First-principles data

scalar-relativistic r2SCAN run on single gas-phase pair of neutral Se and Cs atoms, lowest-energy state found, zero impact parameter, as a function of c.m. collision energy (remark: not checked against measurements) finished: distance of closest approach (at 1 eV) = 2.143 Å, distance of closest approach (at 3 eV) = 2.028 Å, distance of closest approach (at 10 eV) = 1.804 Å, distance of closest approach (at 30 eV) = 1.535 Å, distance of closest approach (at 100 eV) = 1.219 Å, distance of closest approach (at 300 eV) = 0.936 Å
scalar-relativistic CCSD(T) run on an isolated pair of neutral Ne and In atoms, lowest electronic state found, head-on collision, by centre-of-mass energy (remark: not checked against measurements) finished: distance of closest approach (at 1 eV) = 2.103 Å, distance of closest approach (at 3 eV) = 1.791 Å, distance of closest approach (at 10 eV) = 1.487 Å, distance of closest approach (at 30 eV) = 1.237 Å, distance of closest approach (at 100 eV) = 0.973 Å, distance of closest approach (at 300 eV) = 0.720 Å
scalar-relativistic r2SCAN run on an isolated pair of neutral Sn and Sb atoms, lowest electronic state found, head-on collision, by centre-of-mass energy (remark: not checked against measurements) finished: distance of closest approach (at 1000 eV) = 0.732 Å, distance of closest approach (at 3000 eV) = 0.529 Å
scalar-relativistic LDA run on single gas-phase pair of neutral Na and K atoms, lowest-energy state found, zero impact parameter, as a function of c.m. collision energy (remark: not checked against measurements) finished: distance of closest approach (at 1000 eV) = 0.3998 Å, distance of closest approach (at 3000 eV) = 0.2424 Å
scalar-relativistic ωB97M-V run on an isolated pair of neutral Mg and Ta atoms, lowest electronic state found, head-on collision, by centre-of-mass energy (remark: not checked against measurements; lacks spin-orbit coupling, which matters here) finished: distance of closest approach (at 1 eV) = 2.284 Å, distance of closest approach (at 3 eV) = 2.014 Å, distance of closest approach (at 10 eV) = 1.646 Å, distance of closest approach (at 30 eV) = 1.323 Å, distance of closest approach (at 100 eV) = 1.020 Å
scalar-relativistic r2SCAN run on single gas-phase pair of neutral Sc and Cu atoms, lowest-energy state found, zero impact parameter, as a function of c.m. collision energy (remark: not checked against measurements) finished: distance of closest approach (at 1000 eV) = 0.514 Å, distance of closest approach (at 3000 eV) = 0.3488 Å
scalar-relativistic MP2 run on single gas-phase pair of neutral Tc and Lu atoms, lowest-energy state found, zero impact parameter, as a function of c.m. collision energy (remark: not checked against measurements) finished: distance of closest approach (at 100 eV) = 1.129 Å, distance of closest approach (at 300 eV) = 0.923 Å, distance of closest approach (at 1000 eV) = 0.701 Å, distance of closest approach (at 3000 eV) = 0.519 Å
scalar-relativistic MP2 run on single gas-phase pair of neutral Cl and Zn atoms, lowest-energy state found, zero impact parameter, as a function of c.m. collision energy (remark: not checked against measurements) finished: distance of closest approach (at 1 eV) = 1.640 Å, distance of closest approach (at 3 eV) = 1.559 Å, distance of closest approach (at 10 eV) = 1.398 Å, distance of closest approach (at 30 eV) = 1.189 Å, distance of closest approach (at 100 eV) = 0.919 Å, distance of closest approach (at 300 eV) = 0.701 Å
scalar-relativistic CCSD(T) run on an isolated pair of neutral Kr and Sr atoms, lowest electronic state found, head-on collision, by centre-of-mass energy (remark: not checked against measurements) finished: distance of closest approach (at 3000 eV) = 0.447 Å
scalar-relativistic ωB97M-V run on an isolated pair of neutral Tc and W atoms, lowest electronic state found, head-on collision, by centre-of-mass energy (remark: not checked against measurements; lacks spin-orbit coupling, which matters here) finished: distance of closest approach (at 1 eV) = 1.668 Å, distance of closest approach (at 3 eV) = 1.617 Å, distance of closest approach (at 10 eV) = 1.505 Å, distance of closest approach (at 30 eV) = 1.354 Å, distance of closest approach (at 100 eV) = 1.145 Å
scalar-relativistic ωB97M-V run on isolated Hf⁰–Hf⁰ atom pair, lowest-energy state found, zero impact parameter, as a function of c.m. collision energy (remark: not checked against measurements) finished: distance of closest approach (at 300 eV) = 0.969 Å, distance of closest approach (at 1000 eV) = 0.748 Å, distance of closest approach (at 3000 eV) = 0.571 Å
scalar-relativistic ωB97M-V run on single gas-phase pair of neutral Nb and Ru atoms, lowest-energy state found, zero impact parameter, as a function of c.m. collision energy (remark: not checked against measurements) finished: distance of closest approach (at 1 eV) = 1.610 Å, distance of closest approach (at 3 eV) = 1.565 Å, distance of closest approach (at 10 eV) = 1.465 Å, distance of closest approach (at 30 eV) = 1.316 Å, distance of closest approach (at 100 eV) = 1.106 Å, distance of closest approach (at 300 eV) = 0.902 Å
scalar-relativistic ωB97M-V run on single gas-phase pair of neutral Sr and Hg atoms, lowest-energy state found, zero impact parameter, as a function of c.m. collision energy (remark: not checked against measurements) finished: distance of closest approach (at 1 eV) = 2.691 Å, distance of closest approach (at 3 eV) = 2.331 Å, distance of closest approach (at 10 eV) = 1.902 Å, distance of closest approach (at 30 eV) = 1.554 Å, distance of closest approach (at 100 eV) = 1.229 Å, distance of closest approach (at 300 eV) = 0.973 Å
scalar-relativistic PBE0 run on single gas-phase pair of neutral V and Ta atoms, lowest-energy state found, zero impact parameter, as a function of c.m. collision energy (remark: not checked against measurements; lacks spin-orbit coupling, which matters here) finished: distance of closest approach (at 1 eV) = 1.629 Å, distance of closest approach (at 3 eV) = 1.557 Å, distance of closest approach (at 10 eV) = 1.425 Å, distance of closest approach (at 30 eV) = 1.255 Å, distance of closest approach (at 100 eV) = 1.036 Å
scalar-relativistic CCSD(T) run on isolated Sb⁰–Sb⁰ atom pair, lowest-energy state found, zero impact parameter, as a function of c.m. collision energy (remark: not checked against measurements) finished: distance of closest approach (at 1 eV) = 2.021 Å, distance of closest approach (at 3 eV) = 1.939 Å, distance of closest approach (at 10 eV) = 1.770 Å, distance of closest approach (at 30 eV) = 1.541 Å, distance of closest approach (at 100 eV) = 1.253 Å, distance of closest approach (at 300 eV) = 1.003 Å
scalar-relativistic LDA run on single gas-phase pair of neutral O and La atoms, lowest-energy state found, zero impact parameter, as a function of c.m. collision energy (remark: not checked against measurements) finished: distance of closest approach (at 1000 eV) = 0.4741 Å
scalar-relativistic PBE0 run on single gas-phase pair of neutral Br and Ba atoms, lowest-energy state found, zero impact parameter, as a function of c.m. collision energy (remark: not checked against measurements) finished: distance of closest approach (at 1000 eV) = 0.690 Å, distance of closest approach (at 3000 eV) = 0.485 Å
scalar-relativistic MP2 run on an isolated pair of neutral Be and Si atoms, lowest electronic state found, head-on collision, by centre-of-mass energy (remark: not checked against measurements) finished: distance of closest approach (at 1 eV) = 1.629 Å, distance of closest approach (at 3 eV) = 1.496 Å, distance of closest approach (at 10 eV) = 1.234 Å, distance of closest approach (at 30 eV) = 0.911 Å, distance of closest approach (at 100 eV) = 0.621 Å, distance of closest approach (at 300 eV) = 0.4236 Å
scalar-relativistic MP2 run on single gas-phase pair of neutral N and Ir atoms, lowest-energy state found, zero impact parameter, as a function of c.m. collision energy (remark: not checked against measurements; lacks spin-orbit coupling, which matters here; far from CCSD(T), as second order isn't enough) finished: distance of closest approach (at 1 eV) = 1.254 Å, distance of closest approach (at 3 eV) = 1.226 Å
scalar-relativistic r2SCAN run on an isolated pair of neutral S and Sr atoms, lowest electronic state found, head-on collision, by centre-of-mass energy (remark: not checked against measurements) finished: distance of closest approach (at 1000 eV) = 0.529 Å, distance of closest approach (at 3000 eV) = 0.3537 Å
scalar-relativistic ωB97M-V run on single gas-phase pair of neutral Li and Os atoms, lowest-energy state found, zero impact parameter, as a function of c.m. collision energy (remark: not checked against measurements) finished: distance of closest approach (at 300 eV) = 0.535 Å, distance of closest approach (at 1000 eV) = 0.3517 Å, distance of closest approach (at 3000 eV) = 0.2206 Å
scalar-relativistic CCSD(T) run on single gas-phase pair of neutral Cl and Ca atoms, lowest-energy state found, zero impact parameter, as a function of c.m. collision energy (remark: not checked against measurements) finished: distance of closest approach (at 3000 eV) = 0.2974 Å
scalar-relativistic LDA run on single gas-phase pair of neutral S and Se atoms, lowest-energy state found, zero impact parameter, as a function of c.m. collision energy (remark: not checked against measurements) finished: distance of closest approach (at 1 eV) = 1.564 Å, distance of closest approach (at 3 eV) = 1.519 Å, distance of closest approach (at 10 eV) = 1.408 Å, distance of closest approach (at 30 eV) = 1.238 Å, distance of closest approach (at 100 eV) = 0.983 Å, distance of closest approach (at 300 eV) = 0.731 Å
scalar-relativistic MP2 run on single gas-phase pair of neutral Co and Cu atoms, lowest-energy state found, zero impact parameter, as a function of c.m. collision energy (remark: not checked against measurements) finished: distance of closest approach (at 1 eV) = 1.713 Å, distance of closest approach (at 3 eV) = 1.611 Å, distance of closest approach (at 30 eV) = 1.189 Å, distance of closest approach (at 1000 eV) = 0.528 Å, distance of closest approach (at 3000 eV) = 0.3773 Å